DFT results

* NiSi(010) (clean surface, Pnma indexing, b = shortest axis), surface Si atom (bonded to 4 Ni, and to C of the adsorbate; 0.1 Å above the adsorbate-free surface's top heavy atom) beside intact adsorbed CF2, coverage 0.89 per nm²: PBEsol ΔSCF on r²SCAN+rVV10 geometries (remark: its lab check passed, but had no case like this; the thin slab distorts; the surface is metastable, as it has a lower form; at best metastable, as a reacted form is lower; a bond of the surface opens) Si 2p3/2 BE (vs. E<sub>F</sub>, one-point calibration to experiment) 99.33 eV, Si 2p3/2 core-level shift with respect to the substrate line -0.43 eV
* unpassivated silicon (100) in the p(2×2) tilted-dimer structure, surface Si atom (bonded to 3 Si, and to Si of the adsorbate; 0.3 Å below the adsorbate-free surface's top heavy atom) beside reacted SiMe2Cl2 (split into C2H6ClSi (on Si) and Cl (on Si)), coverage 0.85 per nm²: HSE06 ΔSCF on r²SCAN+rVV10 geometries (remark: its lab check passed, but had no case like this; other products may be lower) binding energy E<sub>b</sub> of the silicon 2p3/2 level with respect to the vacuum level of the surface without adsorbates (calibrated to one measured line) 104.39 eV, Si 2p3/2 core-level shift with respect to the substrate line 0.09 eV
* dried amorphous SiO<sub>2</sub> surface with strained, exposed Si and a free OH density of 1.4 nm⁻², surface Si atom (bonded to 3 O, and to O of the adsorbate; 1.3 Å below the adsorbate-free surface's top heavy atom) beside reacted AlMe2(OiPr) (inserted into a surface Si-O bond), coverage 0.69 per nm²: r²SCAN ΔSCF on r²SCAN+rVV10 geometries (remark: its lab check passed, but had no case like this; one small patch, and a learned potential made the glass; the surface is metastable, as it has a lower form; other products may be lower) binding energy E<sub>b</sub> of the silicon 2p3/2 level with respect to the vacuum level of the surface without adsorbates (calibrated to one measured line) 109.39 eV, Si 2p3/2 core-level shift with respect to the substrate line 0.58 eV, Si 2p3/2 XPS shift due to initial-state effects, measured from the substrate's own peak 0.66 eV, final-state relaxation term in BE(Si 2p3/2) − BE(substrate Si 2p3/2) -0.08 eV
* β-Si3N4(0001) with 6.0 F and 6.0 NH per nm²: r²SCAN ΔSCF on r²SCAN+rVV10 geometries (remark: its lab check passed, but had no case like this) Si 2p3/2 core ionization energy at an interior site around 4 Å deep (from the vacuum level, calibrated to one experimental peak) 106.79 eV, N 1s core ionization energy at an interior site around 4 Å deep (from the vacuum level, calibrated to one experimental peak) 402.71 eV